- BeN3Br [C2/c]: r2SCAN+rVV10 minimum optical vibrational frequency 51 1/cm, maximum zone-center phonon frequency with LO-TO splitting 2420 1/cm, total width Δω of the hyperbolic spectral ranges 390 1/cm, lowest polar transverse optical phonon frequency ωTO 387 1/cm
- LiLaSb2 [P4/nmm]: GGA-PBEsol ρ(300 K) for 8 nm × 8 nm wire 43.3 micro-ohm cm
- AlIr2Mg [Fm-3m]: r²SCAN resistivity ρ at 300 K 2.1 micro-ohm cm
- InCsSBr2 [Pmc21]: r2SCAN+rVV10 magnetization M 0.00 μB/atom
- HfCsIO6 [P2/c]: r2SCAN+rVV10 formation enthalpy -1.86 eV/atom
- Pt2PaAcP2 [P-3m1]: r²SCAN mean atomic volume 21.0 Å^3/atom
- InHfPt2 [Fm-3m]: r²SCAN mean atomic volume 17.8 Å^3/atom
- BiLi3BrCl5 [P1]: GGA-PBEsol magnetization M 0.00 μB/atom
- GaEr [Cmcm]: r²SCAN mean atomic volume 22.9 Å^3/atom
- SrThO6 [Pm-3]: r²SCAN volumetric mass density 6.76 g/cc, cohesive energy per atom 5.40 eV/atom
- Al2Ga [I4/mmm]: r2SCAN, from the optical spectrum Drude plasma energy ħω_p 11.82 eV
- RbNa3Mg4F12 [Pmc21]: r²SCAN volumetric mass density 3.35 g/cc, energy above the lowest-energy combination of other phases 21 meV atom⁻¹, cohesive energy per atom 4.57 eV/atom
- HgAg2TeI2 [Cmc21]: HSE06+D3 magnetization M 0.00 μB/atom
- B2 SrS: HSE formation enthalpy -2.03 eV/atom [lab value: SrS (Fm-3m): formation enthalpy -452.3 kJ/mol (298 K)]
- GaErSr [Pnma]: r²SCAN volumetric mass density 6.02 g/cc, density of states at the Fermi energy 0.014 per eV per atom
- SrTl3Cl5 [Cm]: r2SCAN+rVV10 volumetric mass density 5.32 g/cc, cohesive energy per atom 3.46 eV/atom